Computed values

transition-state theory on r2SCAN on r2SCAN+rVV10 geometries predicts that one Ar atom in porous OSG (SiCOH) network of composition Si27C18O45H54 with three Si atoms for every two methyl groups (remark: not checked against measurements; the glass is a bond-switching model; may be far too high, as there is hardly a barrier; uncertain by an order of magnitude or more; a real film may be far more permeable; in some cells the top is approximate, as no saddle converged) has a median log10 gas permeability over 5 cells (mol·m⁻¹·s⁻¹·Pa⁻¹, dilute limit, 25 °C) of -12.5, a median log10 gas permeability over 5 cells (mol·m⁻¹·s⁻¹·Pa⁻¹, dilute limit, 200 °C) of -12.6 and a median log10 gas permeability over 5 cells (mol·m⁻¹·s⁻¹·Pa⁻¹, dilute limit, 400 °C) of -12.5.
r2SCAN on r2SCAN+rVV10 geometries predicts that a surface O atom (bonded to Ga and 3 In; 2.9 Å below the adsorbate-free surface's top heavy atom) beside reacted HF (split into F (on In and Zn) and H (on O)) on clean amorphous InGaZnO4 surface (coverage 0.86 per nm²) (remark: one small patch, and a learned potential made the glass; other products may be lower) has a Q_Bader of O (ground state) of -1.25 e and an O Bader charge (core-hole state, incl. hole charge) of -0.80 e.
r2SCAN+rVV10 gives an S atom (in Cl3HMoS; bonded to H and Mo) of the adsorbed product of the step O-MoCl4* + H2S → O-MoCl3(SH)* + HCl (earlier: MoCl5 binds at O-H and loses Cl as HCl) on (101) surface of α-cristobalite SiO2 with a single-silanol density of 4.9 nm⁻² (coverage 0.61 per nm²) (remark: the product may have lower forms) an internuclear distance of the sulfur-hydrogen bond of 1.35 Å, an internuclear distance of the sulfur-molybdenum bond of 2.28 Å and a vertical distance above the highest heavy atom of the adsorbate-free surface of 2.5 Å.
transition-state theory on r2SCAN+rVV10 predicts that bis(cyclopentadienyl)ruthenium adsorbed on a full inhibitor layer of butanethiol (bound by BuSH → C4H9S* + ½ H2; 6.1 per nm²), less one molecule per cell, on bare Cu(111) (1.48 nm² cell) (remark: not checked against measurements; with estimated vibrations) has an Ea(molecular desorption, 250 °C) in the Arrhenius rate law of 0.39 eV, a log10 of the prefactor of molecular desorption in s⁻¹ at 250 °C of 16.3, a log10 of the first-order rate constant for molecular desorption in s⁻¹ at 150 °C of 11.6 and a log10 of the first-order rate constant for molecular desorption in s⁻¹ at 250 °C of 12.5.
HSE06 (partly with r2SCAN force constants) + T-matrix and Boltzmann transport predicts that Sn-site Ni (NiSn) in cassiterite (SnO2) (neutral, 1e20 defects/cm³) (remark: the same calculation in r2SCAN missed its lab check) has a lattice thermal conductivity perpendicular to the c axis at 300 K of 35.0 W/mK and a phonon thermal conductivity parallel to the c-axis at T = 300 K of 49.8 W/mK.
r2SCAN ΔSCF on r2SCAN+rVV10 geometries predicts that a surface Hf atom (bonded to 6 O, and to F of the adsorbate; 1.9 Å below the adsorbate-free surface's top heavy atom) beside intact adsorbed CF4 on monoclinic HfO2(-111) hydroxylated to 2.3 bridged and 2.3 terminal OH groups/nm² (coverage 0.76 per nm²) (remark: its lab check passed, but had no case like this; its calibration, in a metal, may not carry over; less sure for a transition metal in a compound) has a Hf 4f7/2 core ionization energy (relative to the vacuum level of the surface with no adsorbate, calibrated using one experimental peak) of 21.54 eV.
r2SCAN meta-GGA gives F in hcp Ru at the symmetric tilt grain boundary with boundary plane (11-21) and rotation axis [1-100] (substituting on the most compressed Ru site, one solute atom per 0.84 nm²) (remark: this method missed its lab check) a segregation energy relative to a substitutional site in bulk Ru (negative = favorable segregation) of -0.35 eV.
ωB97M-V//ωB97X-D3(BJ) gives the gas-phase dissociation Ga(NMe2)2⁻ → Ga(NMe2) + NMe2⁻ (remark: not checked against measurements) a 0 K dissociation energy of 2.17 eV.
r2SCAN meta-GGA predicts that an In atom (bonded to 5 O and 1 H; to 5 O without the defect; 1.83 Å from the defect) at interstitial H (charge -1; as H on metal; nearest metals Zn at 1.8 Å, In at 1.8 Å, Ga at 2.6 Å, Zn at 2.9 Å and Zn at 3.0 Å) in amorphous indium gallium zinc oxide with an atomic ratio of In:Ga:Zn = 1:3:2 (remark: such values missed their lab check, which had only other elements; a learned potential made the glass; usually not the lowest form at this charge) has a ¹¹⁵In quadrupolar coupling constant C_Q of 274 MHz and an asymmetry parameter of the nuclear quadrupole interaction of 0.80.
ωB97M-V//r2SCAN+rVV10 gives the ligand transfer F* + SiCl4 → Cl* + SiFCl3, which hands Cl to a top Al atom (originally bonded to 5 F) on AlF3 in the amorphous phase (1.39 nm² cell) (remark: r2SCAN+rVV10 missed its lab check on barriers; a higher saddle may lie on the way; one site of one small amorphous model; the barrier may be largely the molecule's release from another site) a ΔE‡ relative to the adsorbed state of 1.10 eV, an apparent activation barrier relative to the separated reactants of 0.38 eV, an activation energy of the reverse reaction, measured from the adsorbed products of 1.05 eV and an overall energy barrier, desorption included (largest energy rise from any state to any later state) of 1.10 eV.
r2SCAN+rVV10 gives the reaction O-H* + Hf(MeCp)2Me(OMe) → O-Hf(MeCp)2Me* + MeOH (Hf(MeCp)2Me(OMe) = methoxo(methyl)bis(methylcyclopentadienyl)hafnium) on hydroxylated monoclinic ZrO2(-111), with 4.5 bridging OH per nm² (1.33 nm² cell) an atoms-in-molecules (AIM) charge of the reacting H atom at the transition state of 0.62 e and an atoms-in-molecules (AIM) charge of the reacting Hf atom at the transition state of 2.31 e.
scalar-relativistic ωB97M-V predicts that a single gas-phase pair of neutral Mg and Br atoms (lowest electronic state found, relative to the separate atoms) (remark: not checked against measurements; the basis may hold a barely bound electron too tightly) has a pair potential V(r) at r = 0.6 Å of 507.8 eV.
PBEsol ΔSCF on r2SCAN+rVV10 geometries predicts that an O atom (bonded to Mo, and to Si of the surface) of intact adsorbed MoOCl4 on clean NiSi(010) (Pnma setting, b the shortest axis) (coverage 0.89 per nm²) (remark: its lab check passed, but had no case like this; the thin slab distorts; the surface is metastable, as it has a lower form; at best metastable, as a reacted form is lower) has an EB(O 1s) (EF = 0, calibrated to one experimental line) of 530.74 eV.
a collision-limit estimate on ωB97M(2)//PBE0-D3(BJ) with Lindemann falloff predicts that the gas-phase reaction Hdmap → CH3NCH2CH(CH3)OH + CH3 (Hdmap: 1-dimethylamino-2-propanol) (remark: not checked against measurements) has an upper bound on the rate constant as log10(k/s⁻¹), 300 °C, 100 Pa N2 of -10.6.
rev-vdW-DF2 gives the dissociation of adsorbed CH2CHC into adsorbed CHCHC and H on Mo/Si-terminated tetragonal MoSi2(110) a carbon-hydrogen distance in the activated complex (bond being broken) of 1.48 Å, a modulus of the imaginary harmonic frequency of the transition structure on a rigid slab of 1227 cm⁻¹, a transition-state net Bader charge of the adsorbate of -2.42 e and a ZPE difference between transition state and initial state of -0.18 eV.
HSE06 on r2SCAN+rVV10 geometries gives non-polar orthorhombic (Pbcn) HfO2 with Lu on 3.12% of the cation sites and Ta on 3.12% of the cation sites (stress-free, one quasi-random Hf30LuTaO64 cell) (remark: not checked against measurements) a calculated band gap Eg (counting any defect levels) of 5.97 eV.